[r2SCAN] Na2MgIrO4 (space group #10), N_O center (6-fold site), 4.17% N: cell length a = 5.250 angstrom, b-axis length = 3.137 angstrom, c-axis lattice parameter = 5.547 angstrom, average distance from the dopant site to its 6 nearest neighbors = 2.258 angstrom, volumetric strain based on volume per atom = 0.592 %
[HSE06] Ta3Ru4Al(110) surface (space group #123), 8.6 Å film: calculated E_gap = 0.00 eV
[v2-sregTM] BaSrGe2(010) surface (space group #26), 18.8 Å film: DOS within ~0.2 eV of EF = 0.604 states/eV per atom
[HSE06] pseudolyonsite (copper(II) orthovanadate), Mn_Cu center (site 1 of 2), 1 in 6 (remark: not the ground state; doubtful): calculated largest energy gap near the Fermi level = 2.198 eV; vs measured: Cu3V2O8 (phase not stated): band gap 2.0 eV (n-type, approximate)
[PET-MAD-S 1.6 (machine-learned potential)] Y2PtSi3 (space group P6/mmm), Zr substituting for Y (next to 12 Si), 1 in 8: substitution energy E_sub = 0.70 eV
[PBEsol] NaBaAgSnSe4 (space group #82) (remark: without LO-TO splitting): highest Γ-point phonon frequency = 230 cm^-1
[HSE06] CdSn7O8 (space group Pmm2), neutral Sn vacancy (site 3 of 4), 32-atom cell, from the pure elements (remark: doubtful: it includes the strain energy of another functional's geometry): energy of formation = 1.92 eV
[PBEsol] HfNi6Si4 (space group P-6m2), neutral Si vacancy (9-fold site), 33-atom cell (remark: doubtful: the average over energy may be far from the value at the Fermi level itself, and can even change the other way): DOS within ~0.4 eV of EF = 0.518 states/eV per atom
[HSE06] SrY3In4 (space group #123), neutral Y_In center, 32-atom cell: DOS within ~0.4 eV of EF = 0.584 states/eV per atom
[HISS] Ge8Ru2AsP7 (space group #1), close pair: calculated largest energy gap near the Fermi level = 2.335 eV, calculated energy separation between the highest filled and lowest empty states = 2.335 eV
[BEEF-vdW] Ag2HgSnS3Te(010) surface (space group #8), 4.1 Å film (remark: doubtful: it includes the strain energy of another functional's geometry): surface energy per unit area = 0.32 J/m²
[LDA] TaNb2W3 (space group P4/mmm): DOS within ~0.2 eV of EF = 0.673 states/eV per atom